Simulation summary

[LAK on r2SCAN geometries] CdS:Cl (wurtzite, P63mc) with Cl_S on 6.25% of the S sublattice, 1.2×10²¹ cm⁻³, periodic dopant array, charge state q = 0, cell fixed to the undoped r2SCAN+rVV10 lattice, no SOC (remark: not checked against measurements): shift of the valence band edge on doping (aligned at the host's cores) = -0.047 eV, spectral weight kept by the valence band edge = 86 %, share of the valence band edge on Cl = 0.3 %, shift of the conduction band edge on doping (aligned at the host's cores) = -0.149 eV, spectral weight kept by the conduction band edge = 97 %, share of the conduction band edge on Cl = 2.5 %